Calculated properties

According to r²SCAN, Er-doped tetragonal (P42/nmc) HfO2 with Er on 6.25% of cation sites and compensating vacancies on 1.56% of O sites (clamped to the polar phase's (001) plane at 0% biaxial strain, in its own lowest orientation, one quasi-random Hf30Er2O63 cell) (remark: the same calculation in r2SCAN+rVV10 missed its lab check; the tetragonal cell is distorted, and is tetragonal only on average) has a relative energy (polar Pca2_1 film = 0) of 46.7 meV per formula unit.
According to GGA-PBEsol, the non-polar Pbcn phase of Hf0.5Zr0.5O2 with 6.25% of the cations replaced by Sn (clamped to the polar phase's (111) plane at +2% biaxial strain, in its own lowest orientation, one quasi-random Hf15Zr15Sn2O64 cell) (remark: not checked against measurements) has a relative energy (polar Pca2_1 film = 0) of 44.9 meV per formula unit.
According to r²SCAN, polar orthorhombic (Pca21) HfO2 with La on 6.25% of the cation sites and compensating vacancies on 1.56% of the O sites (clamped to the polar phase's (001) plane at +2% biaxial strain, in its own lowest orientation, one quasi-random Hf30La2O63 cell) (remark: not checked against measurements) has a relative energy (polar Pca2_1 film = 0) of -15.5 meV per formula unit.
At the LDA level, ZrO2 in the antipolar orthorhombic Pbca structure with a non-compensated O vacancy content of 1.56% (per O site) (clamped to the polar phase's (001) plane at -2% biaxial strain, in its own lowest orientation, Zr32O63 cell) (remark: not checked against measurements) shows a relative energy (polar Pca2_1 film = 0) of -43.0 meV per formula unit.
At the LDA level, orthorhombic antipolar HfO2 (space group No. 61, Pbca) containing tin on 6.25% of its cation sites (clamped to the polar phase's (111) plane at 0% biaxial strain, in its own lowest orientation, one quasi-random Hf30Sn2O64 cell) (remark: not checked against measurements) shows a relative energy (polar Pca2_1 film = 0) of -17.1 meV per formula unit.
According to HSE06 on r²SCAN+rVV10 geometries, cerium-doped HfO2 in the polar Pca2_1 phase, Ce on 12.5% of cation sites (clamped to the polar phase's (001) plane at 0% biaxial strain, in its own lowest orientation, one quasi-random Hf28Ce4O64 cell) (remark: not checked against measurements) has a relative energy (polar Pca2_1 film = 0) of 0.0 meV per formula unit.
According to HSE06 on r²SCAN+rVV10 geometries, polar orthorhombic (Pca21) HfO2 with Lu on 6.25% of the cation sites and compensating vacancies on 1.56% of the O sites (clamped to the polar phase's (001) plane at 0% biaxial strain, in its own lowest orientation, one quasi-random Hf30Lu2O63 cell) (remark: not checked against measurements) has a relative energy (polar Pca2_1 film = 0) of 0.0 meV per formula unit.
According to HSE06 on r²SCAN+rVV10 geometries, polar orthorhombic (Pca21) Hf0.5Zr0.5O2 with Ga on 12.5% of the cation sites and compensating vacancies on 3.12% of the O sites (clamped to the polar phase's (111) plane at +2% biaxial strain, in its own lowest orientation, one quasi-random Hf14Zr14Ga4O62 cell) (remark: not checked against measurements; the polar phase is strongly distorted; the best-oriented polar phase is strongly distorted) has a relative energy (polar Pca2_1 film = 0) of -1.6 meV per formula unit.
According to r²SCAN, polar orthorhombic (Pca21) HfO2 with Sc on 6.25% of the cation sites and compensating vacancies on 1.56% of the O sites (clamped to the polar phase's (001) plane at +3% biaxial strain, in its own lowest orientation, one quasi-random Hf30Sc2O63 cell) (remark: not checked against measurements) has a relative energy (polar Pca2_1 film = 0) of -26.6 meV per formula unit.
According to r²SCAN+rVV10, antipolar orthorhombic (Pbca) HfO2 with Gd on 6.25% of the cation sites and compensating vacancies on 1.56% of the O sites (clamped to the polar phase's (001) plane at -1% biaxial strain, in its own lowest orientation, one quasi-random Hf30Gd2O63 cell) (remark: not checked against measurements) has a relative energy (polar Pca2_1 film = 0) of -19.4 meV per formula unit.
According to LDA, Al-substituted m-phase ZrO2 (P21/c) with an Al cation fraction of 12.5% and a compensating O-vacancy fraction of 3.12% (clamped to the polar phase's (001) plane at -2% biaxial strain, in its own lowest orientation, one quasi-random Zr28Al4O62 cell) (remark: not checked against measurements; the polar phase is strongly distorted) has a relative energy (polar Pca2_1 film = 0) of -28.7 meV per formula unit.
At the HSE06 on r²SCAN+rVV10 geometries level, Mg-doped tetragonal (P42/nmc) Hf0.5Zr0.5O2 with Mg on 3.12% of cation sites and compensating vacancies on 1.56% of O sites (clamped to the polar phase's (001) plane at +1% biaxial strain, in its own lowest orientation, one quasi-random Zr16Hf15MgO63 cell) (remark: the same calculation in r2SCAN+rVV10 missed its lab check; the tetragonal cell is distorted, and is tetragonal only on average) shows a relative energy (polar Pca2_1 film = 0) of 44.5 meV per formula unit.